{"compound": "amorphous gallium-zinc oxide (2:1 Ga:Zn)", "system": "Ga atom (bonded to 4 O; 1.90 Å from the defect) at an O vacancy (charge +2; the missing O was bonded to 2 Ga and 1 Zn; nearest metals Ga at 1.9 Å, Ga at 2.1 Å, Zn at 2.5 Å, Ga at 3.4 Å and Ga at 3.5 Å)", "method": "HSE06 on r2SCAN geometries", "remark": "such values missed their lab check; a learned potential made the glass", "⁷¹Ga QCC (C_Q) [MHz]": 17.8}
{"compound": "amorphous gallium-zinc oxide (5:1 Ga:Zn)", "system": "Ga atom (bonded to 4 O; 3.33 Å from the defect) at an O vacancy holding one H (charge -1; as H on metal; the missing O was bonded to 2 Ga and 1 Zn; nearest metals Ga at 1.4 Å, Ga at 1.8 Å, Zn at 2.8 Å, Ga at 3.2 Å and Ga at 3.3 Å)", "method": "r²SCAN", "remark": "such values missed their lab check; a learned potential made the glass; metals trap two of the electrons; the sign means little, as η is near 1", "⁷¹Ga QCC (C_Q) [MHz]": -17.3, "η (EFG)": 0.98}
{"compound": "amorphous In-Ga oxide (In:Ga = 3:1)", "system": "Ga atom (with a share of the trapped electrons; neighbours O at 1.86, 1.88 and 1.89 Å; nearest metal In at 2.74 Å; 1.31 Å from the defect) at an O vacancy with one H 3.6 Å away (charge -1; as H on metal; the missing O was bonded to 3 In and 1 Ga; the metals nearest to the vacant site are Ga at 1.3 Å, In at 1.7 Å, In at 2.6 Å, In at 2.6 Å and In at 3.7 Å)", "method": "r²SCAN", "remark": "such values missed their lab check; a learned potential made the glass; metals trap two of the electrons, and in HSE06 such forms are almost never as stable as charge +1", "⁷¹Ga QCC (C_Q) [MHz]": 35.8, "η (EFG)": 0.32}
{"compound": "amorphous gallium-zinc oxide (1:1 Ga:Zn)", "system": "Ga atom (bonded to 4 O at 1.84 to 1.87 Å) (the lower in coupling of 2 such), quenched, defect-free, sample ID 6", "method": "r2SCAN with semicore states", "remark": "such values missed their lab check; a learned potential made the glass", "⁷¹Ga QCC (C_Q) [MHz]": -12.0}
{"compound": "amorphous Ga2O3", "system": "Ga atom (bonded to 6 O at 1.94 to 2.10 Å), defect-free, quenched sample 6", "method": "r2SCAN with semicore states", "remark": "such values missed their lab check; a learned potential made the glass", "⁷¹Ga QCC (C_Q) [MHz]": -8.8}
{"compound": "amorphous indium-gallium oxide (1:1 In:Ga)", "system": "Ga atom (bonded to 4 O at 1.82 to 1.88 Å), quenched, defect-free, sample ID 5", "method": "r2SCAN with semicore states", "remark": "such values missed their lab check; a learned potential made the glass", "⁷¹Ga QCC (C_Q) [MHz]": 36.7}
{"compound": "amorphous indium-gallium oxide (1:5 In:Ga)", "system": "Ga atom (bonded to 5 O; to 4 O without the defect; 2.48 Å from the defect) at interstitial H (charge -1; as a hydroxyl; nearest metals Ga at 2.5 Å, Ga at 2.6 Å, Ga at 2.8 Å, Ga at 3.0 Å and Ga at 3.2 Å)", "method": "r²SCAN", "remark": "such values missed their lab check; a learned potential made the glass; metals trap two of the electrons, and in HSE06 such forms are almost never as stable as charge +1; includes a lasting rearrangement of the glass; the sign means little, as η is near 1", "⁷¹Ga QCC (C_Q) [MHz]": -10.5, "η (EFG)": 0.99}
{"compound": "amorphous Ga-Zn oxide (Ga:Zn = 1:5)", "system": "Ga atom (bonded to 4 O; 3.83 Å from the defect) at an O vacancy with one H 2.8 Å away (charge -1; as H on metal; the missing O was bonded to 1 Ga and 2 Zn; the metals nearest to the vacant site are Zn at 1.5 Å, Ga at 1.6 Å, Zn at 1.9 Å, Zn at 3.2 Å and Zn at 3.5 Å)", "method": "LAK on r2SCAN geometries", "remark": "such values missed their lab check; a learned potential made the glass; metals trap two of the electrons, and in HSE06 such forms are almost never as stable as charge +1", "⁷¹Ga QCC (C_Q) [MHz]": 16.0}